DFT results

compound, space group, system, method, DOS near EF (about ±0.2 eV) [states/eV per atom]
(10-10) SrAu2Ga surface, "P6_3/mmc, no. 194", 11.7-Å-thick slab, MS-PBEl, 0.555